When a neutral Te-on-Bi antisite defect (Te_Bi) in Pt₂BiTe₃ in P3̄m1 (36 atoms per supercell) is calculated with AM05, the electronic density of states near the Fermi level (within about 0.4 eV) is 0.425 states/eV per atom. We ran r2SCAN on a Mn₂GaGe(100) slab in I4mm (slab thickness = 4.1 Å) and found that its magnetic moment per atom is 1.71 μB/atom. When a neutral Pt vacancy (V_Pt) in LaPtGe₂ in P2₁/m (pure-element reservoirs, 32-atom supercell) is calculated with r2SCAN, the formation enthalpy is 2.56 eV. We ran HSE06 on Ca incorporated on the Ti sublattice (Ca_Ti) in karrooite (MgTi₂O₅) in Cmcm (1-in-12 replacement) and found that its computed HOMO-LUMO gap is 0.140 eV, its net spin magnetic moment per cell is 0.000 Bohr magnetons and its largest single-site spin moment (m_max) is 0.435 Bohr magnetons. When the (11-20) surface of La2IrAg in R-3m (4.2 Å film) is calculated with HISS, the electronic density of states near the Fermi level (within about 0.2 eV) is 0.504 states/eV per atom. We ran r2SCAN-L on neutral interstitial Tl (Tlᵢ) in HgTl₂F₂ in I4/mmm (pure-element reservoirs, 25-atom supercell) (remark: doubtful: it includes the strain energy of another functional's geometry) and found that its formation enthalpy is 1.34 eV. When Hf incorporated on the Nb sublattice (Hf_Nb) (site 2 of 2) in PtTiNb₂S₈ in P3m1 (1-in-8 replacement) is calculated with EV93, the electronic density of states near the Fermi level (within about 0.4 eV) is 0.349 states/eV per atom. We ran SCAN+rVV10 on an isolated sheet of AsP₃ in Pm (1 monolayer) and found that its computed band gap Eg is 2.06 eV. We ran r2SCAN on PbF₃ in I4/mmm and found that its conduction-band effective mass is 0.47 m_0. We ran r2SCAN on Cu₂GeO₃ in Cc and found that its formation energy is -0.98 eV per atom. We ran rMS-RPBEl on Tl incorporated on the Al sublattice (Tl_Al) in FePd₆Al in P4/mmm (1-in-4 replacement) and found that its electronic density of states near the Fermi level (within about 0.4 eV) is 0.755 states/eV per atom, its spin polarisation near the Fermi level is -12.49 %, its net spin magnetic moment per cell is 18.35 Bohr magnetons and its largest single-site spin moment (m_max) is 3.454 Bohr magnetons. We ran PBEsol on a Cd₃Se₂Te(010) slab in Cc (slab thickness = 7.6 Å) and found that its E_surf is 0.27 J m-2. When Cu2ZnGeS2Te2 in Fmm2 is calculated with PBEsol, the electronic density of states near the Fermi level (within about 0.4 eV) is 0.171 states/eV per atom. We ran r2SCAN+SOC on Mo incorporated on the Sc sublattice (Mo_Sc) (15-fold site) in Sc₅Si₃ in P6₃/mcm (1-in-20 replacement) and found that its electronic density of states near the Fermi level (within about 0.4 eV) is 0.604 states/eV per atom. We ran PBEsol on an IrCu₈(110) slab in I4/mmm (slab thickness = 10.8 Å) and found that its WF is 4.62 eV. When neutral interstitial P (Pᵢ) in ordered AlP₀.₈Sb₀.₂ in I4̄ (pure-element reservoirs, 40-atom supercell) is calculated with rMS-RPBEl (remark: doubtful: it includes the strain energy of another functional's geometry), the formation enthalpy is 3.15 eV. We ran SevenNet-l3i5 (machine-learned potential) on a substitutional Sb dopant (Sb_Co) in hcp Co in P6₃/mmc (1-in-36 replacement) and found that its substitutional energy is 0.47 eV. We ran r2SCAN+SOC on a Ba₂MgAu(112̄0) slab in R3m (slab thickness = 9.5 Å) (remark: doubtful: it includes the strain energy of another functional's geometry) and found that its E_surf is 0.44 J m-2. When a neutral Ga vacancy (V_Ga) (site 3 of 4) in Ga₂AlP₂As in P1 (pure-element reservoirs, 24-atom supercell) is calculated with r2SCAN (remark: doubtful), the formation enthalpy is 4.32 eV. We ran LDA on Sb substituting for Te (site 2 of 4) in Hg2ZnSTe2 in Cm (1 in 12) (remark: doubtful: it includes the strain energy of another functional's geometry) and found that its substitutional energy is 0.77 eV. When a MgInBr₃(001) slab in Pnma (slab thickness = 22.7 Å) is calculated with LDA (remark: doubtful: it includes the strain energy of another functional's geometry), the E_surf is 0.16 J m-2. When the (100) surface of Ba2CdBi2 in Cmc21 (10.0 Å film) is calculated with HSE06, the average nearest-neighbour interatomic distance is 3.136 angstrom, the z_max − z_min of the slab's atomic positions is 8.139 angstrom and the shortest interatomic distance d_min is 2.896 angstrom. When the (100) surface of Cs2CuAuBr6 in I4/mmm (3.8 Å film) is calculated with HSE06, the average nearest-neighbour interatomic distance is 2.641 angstrom, the z_max − z_min of the slab's atomic positions is 3.457 angstrom and the shortest interatomic distance d_min is 2.232 angstrom. When Cs2NiCl5 in I4mm is calculated with PBEsol, the magnetic moment per atom is 0.12 μB/atom.